tetragonal O8 Si2 Ta1 Y1 (I-4m2) was studied in PBE, where its calculated Eg (direct) equals 3.491 eV.

Within PBEsol, orthorhombic B2 Co1 Fe1 (Pmn2_1) (+3% biaxial strain in the (001) plane, other dimensions held) is found to have a D(E) averaged from about 0.2 eV below to about 0.2 eV above EF of 0.632 states/eV per atom, a degree of spin polarisation around EF of -67.38 %, a maximum site-projected spin moment of 1.271 Bohr magnetons, an elastic strain energy of 26.77 meV atom⁻¹ and a mean biaxial stress (tension positive) of 18.34 GPa.

Within PBE, orthorhombic Mo1 N8 Nb7 (Pmm2) (+1.6% biaxial strain in the (010) plane) is found to have a D(E) averaged from about 0.4 eV below to about 0.4 eV above EF of 0.262 states/eV per atom, an elastic strain energy of 10.99 meV atom⁻¹ and a mean biaxial stress (tension positive) of 10.27 GPa.

Within PBE, zinc-blende SiGe (F-43m) is found to have a polycrystalline shear wave velocity of 3.855 km/s and a Debye temperature from elastic constants of 451.2 K.

Within LDA, orthorhombic ordered Al0.5Ga0.5As (Ima2) (remark: doubtful: it includes the strain energy of another functional's geometry) is found to have a total energy with respect to the P-4m2-ordered phase of -0.619 meV atom⁻¹.

An ultrathin sheet of Ge1 S1 Se1 Sn1 (+1% biaxial strain in its plane) was studied in HSEsol, where its calculated band gap equals 1.4 eV.

orthorhombic ordered W0.5Mo0.5O3 (Cmm2) (started as Cmm2 (form 1)) was studied in PBEsol, where its V/N equals 14 Å^3/atom.

Within PBEsol, Ca2TiGeAs4 (I-4) is found to have a formation energy of -0.6 eV per atom.

Within HSE06, monoclinic Mg1 N4 Si2 Zn1 (Pc) is found to have a calculated band gap of 5.0 eV.

orthorhombic Co1 Ni1 Pt2 (Cmmm) (+0.75% biaxial strain in the (100) plane) was studied in PBEsol (remark: not the ground state), where its unit-cell edge length a equals 5.327 Å, its lattice constant b equals 7.220 Å, its unit cell dimension c equals 2.704 Å, its mass per unit volume equals 16.21 g/cm^3, its mean nearest-neighbour distance equals 2.619 Å and its shortest bond length from Pt to its first coordination sphere equals 2.619 Å.

trigonal ordered In0.25Ga0.75Te (P3m1) was studied in LDA, where its V/N equals 30 Å^3/atom.

Within PBEsol, rhombohedral C5 Hf4 W1 (R-3m) is found to have a mass per unit volume of 13.55 g/cm^3, a mean nearest-neighbour distance of 2.259 Å, a unit-cell edge length a of 3.212 Å, a unit cell dimension c of 39.41 Å and an average nearest-neighbor distance at the 6-coordinate Hf site of 2.290 Å.

monoclinic Bi1 K1 O6 Zr2 (C2/m) (+1.5% biaxial strain in the (010) plane) was studied in HSE06@PBE, where its calculated band gap equals 4.0 eV.

trigonal Cd3 S5 Se1 Zn3 (P3m1) (+1% uniaxial strain along [11-20]) was studied in LDA, where its CBM effective mass equals 0.12 m0.

Within PBEsol, pyrochlore Cd2Ru2O7 is found to have a V/N of 12 Å^3/atom.

Within PBE+D3(BJ), MgCuO2 (P4/mmm) is found to have a formation energy of -1.4 eV per atom.